First-principles data

| Crystal | Space group | System | Method | Remark | Result |
|---|---|---|---|---|---|
| ordered Al0.5In0.5N | P-4m2 | - | PBEsol | doubtful | direction-averaged optical dielectric constant 6.338; orientationally averaged refractive index in the long-wavelength limit 2.518 |
| Cd3Mg2SeTe4 | I-4m2 | at 4 GPa | PBEsol | doubtful | direction-averaged optical dielectric constant 7.279; orientationally averaged refractive index in the long-wavelength limit 2.698 |
| K2NaRbAg2Bi2 | Pm | - | r²SCAN | doubtful | direction-averaged optical dielectric constant 8.200; orientationally averaged refractive index in the long-wavelength limit 2.864 |
| GaB4N3P2 | Imm2 | - | PBEsol | doubtful | direction-averaged optical dielectric constant 7.957; directionally averaged lattice thermal conductivity κL at 300 K 7.822 W/m-K; Tr(κL)/3 at 300 K with zero isotopic mass variance 7.983 W/m-K; orientationally averaged refractive index in the long-wavelength limit 2.821 |
| Be3HgTe4 | P-43m | +1.5% biaxial strain in the (110) plane | PBEsol | doubtful | direction-averaged optical dielectric constant 9.329; orientationally averaged refractive index in the long-wavelength limit 3.054 |
| Li2Ca2PAs | P-6m2 | - | HLE16 | - | direction-averaged optical dielectric constant 7.604; orientationally averaged refractive index in the long-wavelength limit 2.757 |
| CaHfO3 | R3c | - | HLE16 | - | direction-averaged optical dielectric constant 3.939; orientationally averaged refractive index in the long-wavelength limit 1.985; Δn (ne − no) -0.044 |
| KGaGeSe3S | P1 | - | PBEsol | - | direction-averaged optical dielectric constant 5.717; orientationally averaged refractive index in the long-wavelength limit 2.391 |